Q: What does DFT-LDA give for the (001) surface of tetragonal Pd2Ni (I4/mmm) (slab thickness = 21.8 Å) (remark: doubtful: it includes the strain energy of another functional's geometry)?
A: The specific surface energy is 2.01 J/m².

Q: What does MVS give for a neutral Rb-on-La antisite in monoclinic Rb2LaBiSe4 (P2/m) (calculated in a cell of 32 atoms) (remark: doubtful: the moment doesn't fit the electron count, so bands are partly filled on this k-mesh)?
A: The theoretical maximum bandgap in the neighbourhood of the Fermi energy is 2.360 eV and the theoretical E_gap (HOMO-LUMO) is 0.000 eV.

Q: What does DFT-LDA give for hexagonal Hg4N2ICl (P63/mmc) (remark: doubtful: it includes the strain energy of another functional's geometry)?
A: The enthalpy of formation is 0.05 eV atom⁻¹.

Q: What does HSE give for the (11-20) surface of hexagonal HfTe (P-6m2) (slab thickness = 7.4 Å) (remark: doubtful: it includes the strain energy of another functional's geometry)?
A: The specific surface energy is 1.10 J/m².